Calculated properties

At the TASK level, a Ga vacancy near the interface of Al2O3 on Ga-terminated GaAs(001) (6.1 Å into the GaAs from interface 1, the upper cation-terminated (001) face of GaAs against Al2O3, at a site bonded to 4 As) (remark: one site in one model; not converged with the cell's size; the same calculation in HSE06 missed its lab check) shows a defect transition level (-2/-3) above E$_V$ of GaAs of 0.66 eV.

According to DFT-r2SCAN, phosphorus vacancy near the heterointerface of pseudomorphic In$_{0.5}$Ga$_{0.5}$P grown on GaAs(001) (6.3 Å from interface 1 on the In$_{0.5}$Ga$_{0.5}$P side, at a site with 2 Ga and 2 In nearest neighbours) (remark: one site in one model; the same calculation in HSE06 missed its lab check) has a defect transition level (+1/-1) above E$_V$ of GaAs of 0.58 eV.